Computed values

free-standing (100) slab of polar orthorhombic (Pca21) HfO2 with 6 cation layers, polar axis c, 1×2 cell, bare, doped with 1 Si for Hf per 51 Å² cell, dopants in the second cation layer
functional: r²SCAN+rVV10
remark: this method missed its lab check; the doped film is only metastable; includes the doped film's leaving its phase with the dopants in the middle
segregation energy from the film's middle (negative if favorable): -0.090 eV per Si